In3Te4 in R-3m, -1% biaxial strain in the (0001) plane / HSE06+D3(BJ) / calculated band gap: 0.00 eV
MoN2F4 in P-1, -1.6% uniaxial strain along [100] / rVV10 / magnetic moment: 0.29 μB per atom
Cd4HgSSe4 in R3m / PET-OMat-S (machine-learned potential) / formation energy per atom: -0.54 eV atom⁻¹
Cs2TeF4Cl2 in I4/mmm / AM05 / mean atomic volume: 31.9 A^3/atom
VSn2Se4Te2 in C2/m, on the lattice of VPt2Se4Te2 / HSE / calculated band gap: 0.00 eV
Zn5S3SeTe in R3m, +3% biaxial strain in the (10-10) plane / GGA-PBEsol / elastic strain energy: 14.00 meV/atom / mean in-plane normal stress in the tension-positive convention: 3.369 GPa
Pd5Sn in R32 / optB88-vdW (remark: doubtful: it includes the strain energy of another functional's geometry) / formation energy per atom: -0.31 eV atom⁻¹
LaYCu2In6 in Amm2 / r²SCAN / density of states within about 0.4 eV of the Fermi energy: 0.284 states/eV per atom / highest Gamma-point phonon wavenumber of the calculated cell: 231.3 cm-1 / E_mix (ref. LaCuIn3 and YCuIn3, both I4mm): 4.923 meV/atom
LaCu3Al2 in P6/mmm / HSE12s+SOC / mean atomic volume: 17.5 A^3/atom
WAlN2 in P3m1 / PET-MAD-S 1.6 (machine-learned potential) / softest optical mode frequency at q = 0 (negative if unstable): 195.4 cm-1
Pt4Pd3In in I4/mmm, on the lattice of Pt4Pd3Al / r2SCAN+D3(BJ)-ATM+SOC / density of states within about 0.2 eV of the Fermi energy: 1.060 states/eV per atom
Sc3Pd2Ga in P4/mmm / PBEsol+DMFT / long-time d-shell moment in the paramagnet (maximum over sites): 0.014 μ_B / largest instantaneous d-electron local moment: 0.753 μ_B / quasiparticle mass enhancement factor m*/mb: 1.006
Li3SbSe3S in Cm / vdW-DF3-opt2 (remark: doubtful) / directionally averaged hole effective mass (harmonic mean): 0.637 m₀
Nb6Cu5Rh in C2/m / PET-OMat-S (machine-learned potential) / highest Gamma-point phonon wavenumber of the calculated cell: 261.6 cm-1 / E_mix (ref. NbRh and NbCu, both P2/m): -2.691 meV/atom
Ga3BP3Sb in Amm2 / r²SCAN / mean atomic volume: 19.7 A^3/atom
SrSiN2 in I-42d, on the lattice of SrGeN2 / G0W0+BSE / BSE refractive index at 589 nm: 2.324